DFT results

germanium (Ge) [P4_32_12, no. 96] by Tersoff (force field) -> energy relative to the lonsdaleite structure 484.7 meV/atom
SrCdAsBr [Pmm2, no. 25] by PBEsol -> formation energy -0.91 eV/atom
ScGa3O6 [Cm], +3% biaxial strain in the (001) plane, other dimensions held by r2SCAN -> calculated band gap 3.09 eV
spinel Y2CdS4 [Fd-3m, no. 227], at a pressure of 0.5 GPa by r2SCAN -> calculated smallest direct gap 1.570 eV
Sc2InGaN4 [P2_1/m, no. 11], -2.4% equibiaxial strain in (001) by PBEsol (remark: doubtful) -> energy relative to the unstrained cell 19.04 meV/atom
Sr2VNbO6 [P4/mmm] by PET-OMat-S (machine-learned potential) -> shear modulus (Hill average) 76.69 GPa, Young's modulus (Hill average) 196.8 GPa, elastic constant C11 257.4 GPa, elastic constant C12 108.2 GPa, elastic constant C13 78.72 GPa, elastic constant C33 313.9 GPa
TaVSe5 [Pm, no. 6], at a pressure of 1 GPa by PET-OMat-S (machine-learned potential) -> volume 24.7 Å³/atom
BeMnPCl [Cm, no. 8] by LDA (remark: doubtful: it includes the strain energy of another functional's geometry) -> formation energy -0.26 eV/atom